Formula	Symmetry	Method	Remark	Result
Ge1 Sb2 Zn1	R3m	r2SCAN+D4	-	density 5.60 g/cm³; energy above competing phases 69 meV/atom; states at Fermi level 0.18 per eV per atom
As3 Co1 Cu1 Mg1 Zn2	P21/m	r2SCAN+rVV10	-	magnetic moment 0.00 μB per atom
LiCu5V2O8	P-42m	r2SCAN+U+rVV10	-	volume 11.4 Å³ per atom
Co1 N4 Nb1 Sr3	P21/c	r2SCAN	-	volume 17.2 Å³ per atom
Ag1 Cu1 O4 Y2	P-6m2	r2SCAN+rVV10	-	formation energy -2.56 eV per atom
Si1 Ti2 Zn3	P-1	r2SCAN	-	formation energy -0.38 eV per atom
Ge3 In5	P-3m1	PBEsol	-	density 6.42 g/cm³; states at Fermi level 0.28 per eV per atom
Ca2 Co1 Fe2 N3	Cc	r2SCAN	the magnetic order is undecided	magnetic moment 0.25 μB per atom
ScHfMn3Co	Cm	r2SCAN	-	magnetic moment 0.41 μB per atom
Fe1 Si2 Y1(061)	Cmcm	r2SCAN	-	surface energy 1.20 J/m²
Fe1 In2 S1 Se3	P1	r2SCAN+rVV10	-	formation energy -0.59 eV per atom
In2 Mg3 Te6	C2	r2SCAN+rVV10	-	volume 34.6 Å³ per atom